At the PBEsol level, P_{N} in antiperovskite InSm3N (1 of 8 replaced) shows a substitution energy of 1.49 eV.
According to r2SCAN, a neutral Pd-on-W antisite in WPd6Zn (space group P4/mmm) (32-atom cell, from the pure elements) has a defect formation energy of -0.18 eV.
According to PET-OMat-S (machine-learned potential), Vac_{Ce} (q = 0) in Rh12Ce4Si (space group Im-3m, no. 229) (34 atoms per supercell, pure elements as reference) has a defect formation energy of 5.41 eV.
At the PBEsol+DMFT level, a 2D sheet of NbTe3 (space group Cmcm, no. 63) (number of layers: 1) shows a largest lasting moment of a d shell in the paramagnet of 0.073 μB, a largest instantaneous moment of a d shell of 1.734 μB and a mass enhancement of the quasiparticles of 1.054.